Computed values

compound	space group	system	method	result
SnN2	#205	(0 0 1) facet, 7.6 Å thin film	HSE06	electron affinity 3.45 eV
MnTa2S6	C2/m	-	r2SCAN+D3(BJ)	computed band gap 0.00 eV